Calculated properties

When the (110) surface plane of orthorhombic MnCoO₄ [Imma, no. 74] (film thickness 4.0 Å) is calculated with HISS, the net spin moment is 0.50 Bohr magnetons per atom.
We ran DFT (PBEsol) on the (101) surface of SrCoZnP [P4/nmm] (7.0 Å film) and found that its net spin moment is 0.00 Bohr magnetons per atom.
When the (100) surface plane of monoclinic Zn₂VO₄ [C2/m, no. 12] (film thickness 10.2 Å) is calculated with r2SCAN meta-GGA, the net spin moment is 0.14 Bohr magnetons per atom.
When tetragonal Gd₂Au₂Sn [P4/mbm, no. 127] is calculated with WC, the net spin moment is 2.83 Bohr magnetons per atom.
We ran LDA+U on half-Heusler HoAuPb and found that its net spin moment is 1.28 Bohr magnetons per atom.
When the (100) surface plane of tetragonal Sr₂CuFeO₃S [P4/nmm, no. 129] (film thickness 3.8 Å) is calculated with HSE06 hybrid DFT (remark: doubtful: a reported test of magnetic order or of stability may not show what is said of it), the net spin moment is 0.62 Bohr magnetons per atom.
We ran r2SCAN meta-GGA on monoclinic La₃FeAu [C2/m, no. 12] and found that its net spin moment is 0.46 Bohr magnetons per atom.
We ran vdW-DF2 on Cs2PuO2Cl4 [C2/m] and found that its net spin moment is 0.22 Bohr magnetons per atom.
When a (100) film of Ru2Co3 (about 11 Å thick ({211} on the underlying cubic axes), with Fe for the outermost Ru) is calculated with HISS, the net spin moment is 1.91 Bohr magnetons per atom.
When the (001) surface plane of cotunnite-type manganese difluoride [Pnma, no. 62] (film thickness 3.4 Å) is calculated with r2SCAN meta-GGA (remark: not the ground state), the net spin moment is 1.67 Bohr magnetons per atom.
When Ba2LaRuS2O4 [I4/mmm] is calculated with HISS (remark: not the ground state), the net spin moment is 0.30 Bohr magnetons per atom.
When orthorhombic Fe₆In₂SnPb₃ [Imm2, no. 44] is calculated with r²SCAN+rVV10 (remark: not the ground state), the net spin moment is 1.25 Bohr magnetons per atom.
We ran r²SCAN+rVV10 on monoclinic MnNi₄Si₄Ge₂ [C2, no. 5] and found that its net spin moment is 0.38 Bohr magnetons per atom.
We ran DFT (PBEsol) on the (001) surface plane of tetragonal MnNiP [P4/nmm, no. 129] (film thickness 11.6 Å) and found that its net spin moment is 0.94 Bohr magnetons per atom.
We ran HSE06 hybrid DFT on the (101) surface plane of tetragonal ScTiAg₄ [P4/mmm, no. 123] (film thickness 12.8 Å) and found that its net spin moment is 0.25 Bohr magnetons per atom.
When trirutile Cr₂TeO₆ is calculated with MGGAC, the net spin moment is 0.67 Bohr magnetons per atom.
When a film, in (10-10) orientation, of triiron aluminide (~9 Å thick ({10-10} of the parent hexagonal lattice), outermost Fe replaced by Ru) is calculated with r2SCAN meta-GGA, the net spin moment is 1.64 Bohr magnetons per atom.
We ran PBEsol+U+SOC on trigonal Li₃SmBi₂ [P-3m1, no. 164] and found that its net spin moment is 0.94 Bohr magnetons per atom.
We ran HISS on the (0001) surface plane of hexagonal cobalt metal [P6/mmm, no. 191] (film thickness 5.6 Å) (remark: doubtful: the cells may be in different spin or electronic states, so their differences needn't come from the stated change) and found that its net spin moment is 1.86 Bohr magnetons per atom.
We ran r2SCAN meta-GGA on the (100) surface plane of tetragonal BaMn₂Bi₂ [I4/mmm, no. 139] (film thickness 4.5 Å) (remark: not the ground state) and found that its net spin moment is 1.65 Bohr magnetons per atom.
When the (100) surface plane of tetragonal U₂Pd₂Sn [P4/mbm, no. 127] (film thickness 7.4 Å) is calculated with DFT (PBEsol), the net spin moment is 1.05 Bohr magnetons per atom.
When the (100) surface plane of tetragonal HoRu₂Ge₂ [I4/mmm, no. 139] (film thickness 4.2 Å) is calculated with DFT (PBEsol), the net spin moment is 0.89 Bohr magnetons per atom.
We ran PBEsol+SOC on cubic Rb₂CoF₆ [Fm-3m, no. 225] and found that its net spin moment is 0.11 Bohr magnetons per atom.
We ran r2SCAN meta-GGA on CrFePd5Pt [Amm2] and found that its net spin moment is 1.00 Bohr magnetons per atom.